Simulation summary

When InGaZnO4 (R3m) with W on 11.1% of the Ga sites (1.4×10²¹ cm⁻³) (crystal with Ga and Zn in separate layers, periodic array of neutral dopants, at the undoped r2SCAN lattice, site symmetry m, no spin-orbit coupling) is calculated with HSE06 on r2SCAN geometries (remark: not checked against measurements; another form is close in energy, and other methods may prefer it), the mean energy of the majority-spin W d level in the conduction band (above the valence band edge) is 5.10 eV, the bottom of the majority-spin W d level in the conduction band (above the valence band edge) is 5.01 eV, the top of the majority-spin W d level in the conduction band (above the valence band edge) is 5.17 eV, the filling of the majority-spin W d level in the conduction band is 0.0 % and the share on W of the majority-spin W d level in the conduction band is 64 %.

We ran LAK on r2SCAN geometries on rhombohedral (R3m) InGaZnO4 in which 6.25% of the In is replaced by W ([W] = 7.7×10²⁰ cm⁻³) (crystal with Ga and Zn in separate layers, periodic array of neutral dopants, at the undoped r2SCAN lattice, site symmetry 3m, no spin-orbit coupling) (remark: not checked against measurements; its carriers are neither clearly free nor bound) and found that its mean energy of the majority-spin W d level in the conduction band (above the valence band edge) is 2.49 eV, its bottom of the majority-spin W d level in the conduction band (above the valence band edge) is 2.27 eV, its top of the majority-spin W d level in the conduction band (above the valence band edge) is 2.59 eV, its filling of the majority-spin W d level in the conduction band is 85 % and its share on W of the majority-spin W d level in the conduction band is 72 %.